With DFT (PBEsol), we obtain for a rutile TiO2 supercell (8 formula units) containing 1 oxygen vacancy and 2 Gd substituting for Ti (lowest-energy config. found, zero-stress cell, s.g. Imm2, ideal-rutile axes a ≤ b, monodomain, const. strain, 0 K) (remark: the same calculation in r2SCAN+rVV10 missed its lab check; its symmetry isn't settled; undoped rutile TiO2 comes out much too soft) a permittivity between fields of ±1 MV/cm (along c) of 52.9, a polarization induced by 1 MV/cm (along c) of 4.59 μC/cm² and an energy density stored at 1 MV/cm (along c) of 2.28 J/cm³.